plutonium oxybromide (PuOBr) in P4/nmm, (100)-oriented surface, thickness t = 10.1 Å / PBEsol+U (remark: doubtful: the run may have ended in a false, metastable or unconverged electronic or spin state) / ionization potential (IP) 3.52 eV
YbCeSe3(100) slab in Cmcm, thickness t = 8.0 Å / r2SCAN (remark: 4f levels left out) / ionization potential (IP) 5.19 eV
lithium gallate (LiGaO2) in I-42d, (110)-oriented surface, thickness t = 6.3 Å / PBEsol / ionization potential (IP) 6.32 eV
barium zirconate (BaZrO3) in R-3c, (10-10)-oriented surface, thickness t = 3.4 Å / r2SCAN / ionization potential (IP) 5.71 eV
Sn2PtS6, neutral V_Sn in a sheet, 27-atom simulation cell / HSE12 / ionization potential (IP) 6.50 eV
ScSCl in Pmmn, two-dimensional crystal, 3-layer stack / TASK / ionization potential (IP) 7.26 eV
CaGeSeO6(11-20) slab in P312, thickness t = 7.3 Å / HSE06 / ionization potential (IP) 8.27 eV
CuSnSbSe3(010) slab in P2_1/m, thickness t = 10.0 Å / r2SCAN / ionization potential (IP) 4.92 eV
Ba2SbSnP in P21/m, (100) surface, 14.7 Å film / PBEsol / ionization potential (IP) 2.91 eV
SrBe2PAs(100) slab in I4mm, thickness t = 3.7 Å / PBEsol (remark: doubtful: the cells may differ in a second way, such as a distortion that only some of them made, so their differences needn't come from the stated change) / ionization potential (IP) 4.50 eV
Sr3Al2Sn4(010) slab in C2/m, thickness t = 4.5 Å / HSE06 (remark: doubtful: this k-mesh is coarse for a metal) / ionization potential (IP) 3.64 eV
stishovite (silica) in P4_2/mnm, (100)-oriented surface, thickness t = 8.4 Å / HSE06@PBE / ionization potential (IP) 10.01 eV [experiment: SiO2 (amorphous): ionisation energy 9.4 eV]
Na3SmBr6(11-20) slab in R-3, thickness t = 3.7 Å / PBEsol / ionization potential (IP) 6.01 eV
Sc2Ag2SnS6(010) slab in C2/m, thickness t = 16.7 Å / PBEsol / ionization potential (IP) 5.03 eV
Ag2GeS3 in Imm2, (100) surface, 7.6 Å film / HSE06 / ionization potential (IP) 6.36 eV
WSi2O6(001) slab in C2/c, thickness t = 4.8 Å / r²SCAN+rVV10 / ionization potential (IP) 5.47 eV